First-principles data

SiSn [I-4] | BLYP | computed electronic band gap: 0.52 eV
monoclinic C<sub>3</sub>FBrTe<sub>3</sub> [No. 14], external pressure of 4 GPa | rVV10 | computed electronic band gap: 0.32 eV
Bi2Sb2Se3Te3 [R-3m], R-3m order with 20% unlike pairs | HSE06+D3(BJ) | computed electronic band gap: 0.39 eV
tetragonal Au<sub>5</sub>AgSb [No. 123], (100) plane strained biaxially by -3% | HSE06 | computed electronic band gap: 0.00 eV
PbCd2Se2Te [P3m1], on the lattice of PbMg2Se2Te | HSE06 (remark: doubtful) | computed electronic band gap: 0.22 eV
rhombohedral BiOF [No. 166], strained +4.5% in shear between [1-100] and [0001] | rVV10 | computed electronic band gap: 2.67 eV; vs lab value: unstrained BiOF (P4/nmm): band gap = 3.6 eV (approximate value)
tetragonal NbRu<sub>5</sub>CoAl<sub>5</sub> [No. 119], external pressure of 6 GPa | r²SCAN | computed electronic band gap: 0.00 eV
trigonal BeHg<sub>2</sub>Se<sub>2</sub>Te [No. 156] | SCAN0 | computed electronic band gap: 1.36 eV